Calculated properties

VZnAlGa in I-4m2, No. 119, 1/1 SL by PBEsol+DMFT → largest paramagnetic-state d-shell local moment at long times 0.534 μ_B, largest instantaneous d-shell magnetic moment 1.992 μ_B, quasiparticle mass renormalisation 1.467
TiTcNiAl in F-43m, No. 216 by PBEsol+DMFT → largest paramagnetic-state d-shell local moment at long times 0.028 μ_B, largest instantaneous d-shell magnetic moment 1.582 μ_B
Ti<sub>3</sub>InN in Pm-3m, No. 221 by PBEsol+DMFT → largest paramagnetic-state d-shell local moment at long times 0.263 μ_B, largest instantaneous d-shell magnetic moment 1.623 μ_B, quasiparticle mass renormalisation 1.336
VGeO<sub>2</sub> in R-3m, No. 166 by PBEsol+DMFT → largest paramagnetic-state d-shell local moment at long times 1.854 μ_B, largest instantaneous d-shell magnetic moment 2.137 μ_B, quasiparticle mass renormalisation 7.705